[rev-vdW-DF2] outward N migration at ferromagnetic Co(0001), subsurface (up to 2.15 Å deep) → surface, most stable site of each, for the weakest-bound N at 10.5 atoms/nm² (5/cell), others still adsorbed (remark: not checked against measurements; metastable, as a structure with another adatom moved lies lower; a lower route may have been missed): overall ΔE‡ (no ZPE correction) = 1.16 eV, zero-point energy correction to the barrier = 0 eV, ν0(300 °C) = 6.5e+12 s⁻¹
[PBE0-D3(BJ)/SMD//B3LYP-D4] the aqueous cleavage of the Zn-O bond of Zn(OH)(H2O)2-OZn(OH)(H2O)2 (a cluster model of an oxide of In, Ga, Zn or Sn, such as IGZO or ITO) by HBr, 3 further explicit waters, etchant at 1 mol/L, its parts already together, a path on which the metal first binds the new group (remark: this method missed its lab check; the change with temperature is unreliable; the metal has fewer neighbors than in many solids, so may react far more easily than its film; the metal may hold too few waters; ωB97M-V's barriers on metals are below measured ones; forms with a further bridge, which can be much lower, were left out): log10 of the per-bond transition state theory rate in s⁻¹ at 80 °C with 1 M preformed etchant complex = 7.9